At the HSE06 level, the Si-C pair (SiHf–CO) in hafnium zirconate (HfZrO4) in Pc (polar orthorhombic phase, Hf and Zr in alternate (001) planes, charge +1, spin 1/2, on the O site with 2 Hf and 1 Zr at a mean 2.11 Å, about C1 symmetry, nucleus: Zr with 7 O at 2.09 to 2.26 Å, 3.12 Å from the atom with the most spin) (remark: the isotropic part is numerically unsure by about 3 MHz; the isotropic part lacks core polarization) shows a principal ⁹¹Zr hyperfine value (smallest in size) of -11.7 MHz, a principal ⁹¹Zr hyperfine value (middle in size) of -12.0 MHz and a principal ⁹¹Zr hyperfine value (largest in size) of -17.0 MHz. According to HSE06 on r2SCAN geometries, the recoil ejection of H from the surface of initially bare Ge(100), with buckled dimers (p(2×2)), then modified (added HCl: 4.7 per nm²) (kick along the outward normal to the H atom, which has 1 H-Ge bond to the surface and lies 0.50 Å below the highest atom, 1.28 nm² cell at 0 K) (remark: the same calculation in r2SCAN missed its lab check on differences between elements' cohesive energies) has a frozen-atom removal energy (to take neutral H far away with every atom frozen) of 3.23 eV.